Task: estimate the MACE-MPA-0 (machine-learned potential) result for HfTaF₆ (Fm3̄m).
Answer: frequency of the lowest Γ-point optical mode (negative values denote imaginary frequencies) -99.66 cm^-1

Q: What does HSE06 hybrid DFT give for MgLiCuSnS4 (I-4)?
A: The frequency of the lowest Γ-point optical mode (negative values denote imaginary frequencies) is 83.36 cm^-1.

Q: What does r2SCAN meta-GGA give for V₃Zn₆Al₂Ga (C2/m) (at 2 GPa)?
A: The frequency of the lowest Γ-point optical mode (negative values denote imaginary frequencies) is 125.1 cm^-1.

Task: estimate the DFT (PBEsol) result for chalcopyrite LiInTe₂.
Answer: frequency of the lowest Γ-point optical mode (negative values denote imaginary frequencies) 38.75 cm^-1, κ_l,avg (300 K) 3.131 W m-1 K-1, in-plane (⊥ c) lattice thermal conductivity at 300 K 2.743 W m-1 K-1, lattice contribution to the c-axis thermal conductivity at 300 K 3.906 W m-1 K-1 and direction-averaged lattice contribution to the thermal conductivity at 300 K with every element isotopically pure 3.167 W m-1 K-1